We ran DFT-r2SCAN on Zr8Si (I4/mmm) and found that its average Bader volume of Zr is 21.2 Å³ and its average Bader volume of Si is 25.8 Å³.

When CoRh2IrO8 (P2/m) is calculated with r²SCAN+U, the average Bader volume of Co is 7.3 Å³, the average Bader volume of Rh is 10.6 Å³, the average Bader volume of Ir is 11.2 Å³ and the average Bader volume of O is 10.1 Å³.

We ran DFT-r2SCAN on URhGa (P-62m) and found that its average Bader volume of U is 20.4 Å³, its average Bader volume of Rh is 20.2 Å³ and its average Bader volume of Ga is 15.6 Å³.

We ran DFT-r2SCAN on Pt4AlSi (P4/mmm) and found that its average Bader volume of Pt is 20.6 Å³, its average Bader volume of Al is 4.1 Å³ and its average Bader volume of Si is 7.5 Å³.

When SrScIn2 (P4/mmm) is calculated with DFT-r2SCAN, the average Bader volume of Sr is 21.2 Å³, the average Bader volume of Sc is 14.1 Å³ and the average Bader volume of In is 37.0 Å³.

When KPtS2O9 (P-1) is calculated with DFT-r2SCAN, the average Bader volume of K is 20.1 Å³, the average Bader volume of Pt is 13.7 Å³, the average Bader volume of S is 3.6 Å³ and the average Bader volume of O is 14.9 Å³.

When Mg3Pd2Ga7 (R-3m) is calculated with DFT-r2SCAN, the average Bader volume of Mg is 7.3 Å³, the average Bader volume of Pd is 21.7 Å³ and the average Bader volume of Ga is 20.5 Å³.

We ran r²SCAN+rVV10 on K2RhBr2Cl4 (I4/mmm) and found that its average Bader volume of K is 21.2 Å³, its average Bader volume of Rh is 13.0 Å³, its average Bader volume of Br is 31.9 Å³ and its average Bader volume of Cl is 28.4 Å³.

We ran DFT-r2SCAN on Li2CaMg2Si2 (R-3m) and found that its average Bader volume of Li is 3.7 Å³, its average Bader volume of Ca is 15.7 Å³, its average Bader volume of Mg is 7.4 Å³ and its average Bader volume of Si is 50.3 Å³.

We ran DFT-r2SCAN on ZnIn2Ga8 (P4/mmm) and found that its average Bader volume of Zn is 15.9 Å³, its average Bader volume of In is 23.6 Å³ and its average Bader volume of Ga is 19.5 Å³.

When CeAg2ZnF8 (P-1) is calculated with DFT-r2SCAN, the average Bader volume of Ag is 19.0 Å³, the average Bader volume of Ce is 14.9 Å³, the average Bader volume of Zn is 10.6 Å³ and the average Bader volume of F is 13.5 Å³.

We ran DFT-r2SCAN on NiCuZnGa (F-43m) and found that its average Bader volume of Ni is 12.6 Å³, its average Bader volume of Cu is 12.0 Å³, its average Bader volume of Zn is 11.5 Å³ and its average Bader volume of Ga is 12.7 Å³.

When Y2CoAlO6 (P2_1/c) is calculated with r²SCAN+U, the average Bader volume of Y is 11.7 Å³, the average Bader volume of Co is 7.1 Å³, the average Bader volume of Al is 3.1 Å³ and the average Bader volume of O is 11.4 Å³.

We ran DFT-r2SCAN on CaCoPt2Si2 (Cmmm) and found that its average Bader volume of Ca is 12.7 Å³, its average Bader volume of Co is 13.1 Å³, its average Bader volume of Pt is 22.1 Å³ and its average Bader volume of Si is 11.6 Å³.

When CaPd5Sn (P4/mmm) is calculated with DFT-r2SCAN, the average Bader volume of Ca is 11.5 Å³, the average Bader volume of Pd is 19.6 Å³ and the average Bader volume of Sn is 16.5 Å³.

When Ra3CaF8 (I4/mmm) is calculated with DFT-r2SCAN, the average Bader volume of Ra is 27.8 Å³, the average Bader volume of Ca is 12.5 Å³ and the average Bader volume of F is 16.3 Å³.

When Co3Pt5 (P4/mmm) is calculated with DFT-r2SCAN, the average Bader volume of Co is 9.8 Å³ and the average Bader volume of Pt is 16.3 Å³.

When LiIrIn2 (Fm-3m) is calculated with DFT-r2SCAN, the average Bader volume of Li is 3.4 Å³, the average Bader volume of Ir is 25.8 Å³ and the average Bader volume of In is 19.4 Å³.

We ran r²SCAN+rVV10 on C21H21ClO3Sn (R3) and found that its average Bader volume of Sn is 18.0 Å³, its average Bader volume of H is 6.5 Å³, its average Bader volume of C is 11.2 Å³, its average Bader volume of O is 14.2 Å³ and its average Bader volume of Cl is 35.0 Å³.

When Gd2Mo2O7 (I4_1/a) is calculated with r²SCAN+U, the average Bader volume of Gd is 14.2 Å³, the average Bader volume of Mo is 10.9 Å³ and the average Bader volume of O is 12.8 Å³.

When ZrInBi2 (P4/mmm) is calculated with r²SCAN+rVV10, the average Bader volume of Zr is 18.0 Å³, the average Bader volume of In is 24.4 Å³ and the average Bader volume of Bi is 30.9 Å³.

When Y2ScZrAs4 (P2/m) is calculated with DFT-r2SCAN, the average Bader volume of Y is 15.3 Å³, the average Bader volume of Sc is 11.3 Å³, the average Bader volume of Zr is 14.7 Å³ and the average Bader volume of As is 30.6 Å³.

We ran r²SCAN+rVV10 on Cs3Cd2GeCl9 (P-3m1) and found that its average Bader volume of Cs is 36.9 Å³, its average Bader volume of Cd is 15.5 Å³, its average Bader volume of Ge is 15.4 Å³ and its average Bader volume of Cl is 30.2 Å³.

We ran DFT-r2SCAN on NiRhIr (Imm2) and found that its average Bader volume of Ni is 9.9 Å³, its average Bader volume of Rh is 13.4 Å³ and its average Bader volume of Ir is 15.3 Å³.